Simulation summary

PET-OMat-S (machine-learned potential) predicts that the (101) surface plane of V2MoAu (P4/nmm, no. 129) (9.0 Å thick film) has a surface energy of 2.23 J/m2.
DFT (r2SCAN) gives Cd3NiAu2 (P4/mmm) a lattice constant a of 3.062 Å, a lattice constant c of 11.18 Å, a density of 12.51 g/cm³, a mean distance to the nearest neighbour of 2.816 Å and a mean distance from Ni to its 12 nearest neighbours of 2.816 Å.
DFT (PBEsol) predicts that Y2Pd5Ag (I4/mmm, no. 139) has a density of states within about 0.4 eV of the Fermi level of 0.180 states/eV per atom.
hybrid DFT (HSE06) predicts that the (100) surface plane of Mg2Ru2Sn (P4/mbm, no. 127) (9.9 Å thick film) has a density of states within about 0.2 eV of the Fermi level of 0.498 states/eV per atom.
DFT (PBEsol) gives an Au atom occupying a Co lattice site (Au(Co)) (site 3 of 3) in Co4Ni3Ag (P-4m2, no. 115) (1 out of 16) a density of states within about 0.4 eV of the Fermi level of 1.101 states/eV per atom, a spin polarisation near the Fermi level of -63.92 %, a net spin moment of the cell of 31.8 μB and a largest spin moment on one atom of 1.753 μB.
r2SCAN+SOC gives an Y atom occupying a Mg lattice site (Y(Mg)) (site 3 of 3) in ordered Mg0.375Zn0.625O (R3m, no. 160) (1 out of 9) a substitution energy of 0.01 eV.
vdW-DF-cx predicts that KAuI4 (P21/c, no. 14) (remark: doubtful: it includes the strain energy of another functional's geometry) has a formation energy of -0.88 eV/atom.
v2-sregTM gives a sheet of TaBSe (R-3m) (2 layers) a density of states within about 0.2 eV of the Fermi level of 0.199 states/eV per atom.